MnCo₂Ga₄ (space group R3̄m)
functional: GGA-PBEsol
phonon-limited electrical resistivity at 300 K in the lowest-resistivity direction: 11.28 micro-ohm cm
magnitude of the average transport spin polarization (electron–phonon scattering only): 0.00 %
maximum current spin polarization in any direction (electron–phonon scattering only): 0.00 %